Calculated properties

Task: estimate the GGA-PBEsol result for Sm3TiSb5 (space group P6_3/mcm).
Answer: compression modulus 75 GPa

Q: What does r²SCAN give for huntite-type neodymium aluminum borate?
A: The lattice contribution to the thermal conductivity along a at 300 K (Boltzmann transport, r2SCAN functional) is 10.12 W/(m·K), the κ_lat,b (300 K, BTE, r2SCAN) is 10.12 W/(m·K), the κL along c at 300 K (r2SCAN-BTE) is 9.33 W/(m·K), the cutoff MFP giving half of the total lattice thermal conductivity at 300 K by the BTE with the r2SCAN meta-GGA is 22.9 nm, the Tr(κL)/3 of the isotopically pure material at 300 K (BTE, r2SCAN functional) is 10.02 W/(m·K) and the 4-phonon to total scattering rate ratio for heat-carrying modes (phonon BTE, r2SCAN, 300 K) is 8.5 %.

Q: What does r2SCAN+rVV10 give for TiFeCoAl (space group F-43m)?
A: The modulus of elasticity in shear is 152 GPa and the Young's modulus E is 368 GPa.

Q: What does AMSET without the carriers' screening of phonons (r2SCAN's bands fitted to HSE06's, with spin-orbit coupling) give for InSiS3 (space group P-31m)?
A: The AMSET electron drift mobility at T = 900 K is 25 cm2/V·s, the n-type PF_max at 900 K calculated with AMSET is 4.6 μW/(cm K²), the thermoelectric power from AMSET for 10¹⁹ electrons/cm³ at 900 K is -279 uV/K, the zT_max (n-type, 900 K, assumed κ_lat) is 0.29, the AMSET-calculated n-type mobility at 900 K along the axis with the second-highest mobility is 27 cm2/V·s and the polar optical phonon scattering rate of electrons in the pure crystal at 900 K is 219.6 per ps.

Task: estimate the r2SCAN+rVV10 result for AsPO5 (021) (space group P2_12_12_1) (remark: perhaps lowered by a distortion).
Answer: γ_surf 1.31 J/m²

Task: estimate the r²SCAN result for K3I2Br (space group P-3m1).
Answer: mass density 3.00 g/cc, energy above the convex hull of competing phases 6 meV atom⁻¹ and cohesive energy (E_coh) 2.86 eV per atom

Task: estimate the GGA-PBEsol result for LaRuSi3 (space group I4mm).
Answer: compression modulus 126 GPa

Q: What does r²SCAN give for La5Sn2Bi2 (space group Cmce)?
A: The modulus of elasticity in shear is 23 GPa and the Young's modulus E is 59 GPa.